- reaction Al(Me-amd)I* → Al(Me-amd)* + I* on Al/Cu-terminated η2-CuAl(001) (axes b < c < a), Me-amd: N,N'-dimethylacetamidinate: harmonic transition-state theory on r2SCAN+rVV10//rev-vdW-DF2 (remark: the same calculation in rev-vdW-DF2 missed its lab check on barriers; the saddle has no imaginary mode on a rigid slab) log10 k_fwd (s⁻¹) at 200 °C 4.2, log10 k_fwd (s⁻¹) at 300 °C 5.6, log10 k_fwd (s⁻¹) at 400 °C 6.7, log10 of the backward rate constant in site⁻¹ s⁻¹ at 300 °C and unit coverages 12.2
- substitutional Rh at the Ti site 3.1 Å below the Si/Ti-terminated TiSi(210) surface, b < c < a setting: rev-vdW-DF2 (remark: this method missed its lab check on pure metals) substitution energy of Rh for Ti relative to bulk Rh and bulk Ti 1.15 eV, segregation energy ΔE_seg referenced to a like site 5.1 Å beneath the surface (negative values favour this site) -0.07 eV
- diamond(001)-2×1-H, neutral Al atom on C's site, surface cell area 1.01 nm²: r2SCAN+rVV10 Bader atomic charge of Al in layer 2 2.36 e, Bader charge of the Al atom (in the third atomic layer (between the dimer rows)) 2.41 e, Bader charge of the Al atom (in the fourth atomic layer (between the dimer rows)) 2.41 e, Bader charge of the Al atom (in the fourth atomic layer (under a dimer row)) 2.41 e, Bader charge of Al in the fifth subsurface layer 2.41 e, Bader charge of the Al atom (in the ninth atomic layer) 2.41 e
- rutile GeO2 (P42/mnm), molybdenum substituting for germanium (MoGe), charge +1, spin 1/2, about D2h symmetry, nucleus: O with 2 Ge at 1.89 to 1.94 Å and 1 Mo at 1.94 Å, 1.94 Å from the atom with the most spin, mean of 4 alike: DFT-HSE06 smallest-magnitude principal value of the ¹⁷O hyperfine tensor -1.85 MHz, intermediate-magnitude principal value of the ¹⁷O hyperfine tensor 5.92 MHz, ¹⁷O A-tensor eigenvalue of largest magnitude 11.2 MHz, core contribution to the ¹⁷O Fermi contact term -1.15 MHz
- alpha-Al2O3, iridium interstitial defect (Ir_i), charge 0, spin 1/2, about C1 symmetry, nucleus: O with 4 Al at 1.91 to 2.04 Å and 1 Ir at 2.36 Å, 2.36 Å from the atom with the most spin: DFT-HSE06 (remark: this charge is never the stable one) net p-electron spin within the atom's projector augmented-wave sphere 0.045 electrons
- Mg_1 on Rh(111): RPBE (remark: the same calculation in r2SCAN+rVV10 missed its lab check on metal adatoms) ΔE_ads from the free atom (negative = exothermic) -2.074 eV
- H interstitial near the GeO2–Ge(001) interface, 0.3 Å from interface 1 on the amorphous GeO2 side, Fermi level at the Ge VBM, H2 molecules as reference, 1 O neighbours (q = +1), 1 Ge neighbours (q = -1): DFT-HSE06 (remark: one site in one model; not checked against measurements) formation energy for a defect charge of +1 0.11 eV
- amorphous indium gallium zinc oxide with an atomic ratio of In:Ga:Zn = 1:3:2, O atom (bonded to 2 Ga and 1 Zn; 3.41 Å from the defect) at an O vacancy with one H 3.9 Å away (charge -1; as H on metal; the missing O was bonded to 2 Ga and 1 Zn; the metals nearest to the vacant site are Zn at 1.2 Å, Ga at 1.8 Å, Ga at 2.2 Å, Zn at 3.1 Å and Zn at 3.6 Å): DFT-r2SCAN (remark: such values missed their lab check; a learned potential made the glass; metals trap two of the electrons, and in HSE06 such forms are almost never as stable as charge +1; includes a lasting rearrangement of the glass) ¹⁷O C_Q 4.92 MHz, EFG asymmetry parameter η 0.50
- HfZrO4 (Pc), carbon substituting for oxygen (CO), at an O site coordinated by 2 Hf and 2 Zr (mean distance 2.19 Å), magnetic moment 1 μB in charge state -1 and 0 μB in charge state -2: DFT-r2SCAN (remark: one charge is never the lowest (negative U); this method missed its lab check) double acceptor level (2-/-) above E_v 2.22 eV, double acceptor level (2-/-) below E_c 2.25 eV
- gaseous InEtCl, name: chloro(ethyl)indium: G0W0@ωB97X-D3(BJ)//ωB97X-D3(BJ) (remark: not checked against measurements) BE of occupied level 1 (levels counted from the highest, degeneracies grouped) 7.9 eV, BE of occupied level 2 (levels counted from the highest, degeneracies grouped) 9.8 eV, BE of occupied level 3 (levels counted from the highest, degeneracies grouped) 10.6 eV, BE of occupied level 4 (levels counted from the highest, degeneracies grouped) 10.8 eV, BE of occupied level 5 (levels counted from the highest, degeneracies grouped) 12.8 eV, BE of occupied level 6 (levels counted from the highest, degeneracies grouped) 13.0 eV
- reaction MoCp2Cl2* → MoCpCl2* + (Cp)* on Mo(110) precovered with 9.1 CO per nm², 1.75 nm² surface supercell: harmonic transition-state theory on r2SCAN+rVV10//rev-vdW-DF2 (remark: the same calculation in rev-vdW-DF2 missed its lab check on clean surfaces' barriers; the barrier may be far too high, as the path may not begin at the reactant's lowest pose; any barrier to entering the layer is left out; no saddle, and the path may rise further; may be too fast, as any rise to the separated fragments isn't counted) log10 of the unblocked reaction probability per gas-surface encounter at 300 °C (no blocking by the layer) 0.0
- C (Fd-3m), substitutional nitrogen atom paired with a vacancy (NC–VC), spin state with total moment 2 μB for defect charge -1 and 1 μB for defect charge -2: HISS (remark: such values missed their lab check) free-to-bound emission linewidth at 0 K (electron capture in charge state -1) 0.24 eV, FWHM at 0 K of the luminescence from hole capture by a centre of charge -2 0.22 eV
- bixbyite In2O3 (Ia-3), Si on In's site next to Si on In's site, charge +2, C1 symmetry, local vibrational mode: the 3rd highest of 8 found about its light atoms: DFT-r2SCAN (remark: further local modes may be missing) fractional contribution to the kinetic energy of the mode from one oxygen atom located 1.68 Å from the defect silicon 0.52, modal KE fraction on the defect Si with the larger d_min(Si–O) 0.23, fractional contribution to the kinetic energy of the mode from one oxygen atom located 1.69 Å from the defect silicon 0.12, fraction of the mode's kinetic energy on the defect Si atom that is closer to its nearest O 0.06, fractional contribution to the kinetic energy of the mode from one oxygen atom located 1.70 Å from the defect silicon 0.03, angle between the displacement and a ⟨110⟩ direction for the defect Si farther from its nearest O 17 degrees
- MgO (Fm-3m), Ti on Mg's site, net spin 0 μB at charge +2 and 1 μB at charge +1: HISS (remark: such values missed their lab check) relaxation energy in charge state +2, from the equilibrium geometry of charge state +1 1.38 eV, S (q = +2, from the q = +1 geometry) 17, effective vibrational energy ħΩ of the charge +2 state along the +2/+1 configuration coordinate 79 meV, relaxation energy in charge state +1, from the equilibrium geometry of charge state +2 1.42 eV, S (q = +1, from the q = +2 geometry) 18, effective vibrational energy ħΩ of the charge +1 state along the +2/+1 configuration coordinate 77 meV
- encounter complex for gas-phase conversion of WO(CH3)F3 and Al(CH3)3 into WO(CH3)2F2 and Al(CH3)2F by ligand exchange, 2S+1 = 1: ωB97X-D3(BJ) interatomic distance R(W-F) for the bond cleaved during the reaction 1.85 Å, bond order (Mayer) of the W–F bond broken on going from reactants to products 1.01, interatomic distance R(Al-C) for the bond cleaved during the reaction 1.98 Å, bond order (Mayer) of the Al–C bond broken on going from reactants to products 1.01, W-C internuclear distance for the bond formed in going from reactants to products 3.40 Å, bond order (Mayer) of the W–C bond formed on going from reactants to products 0.08
- elementary step cyclo[C(CH2CH3)(SiI3)CHCHCHCH]* → C5H4Et* + SiI3* on the CoSi2(110) surface terminated by both cobalt and silicon: RPBE//rev-vdW-DF2 transition-state level on the energy profile, with the gas-phase reactant as zero 1.49 eV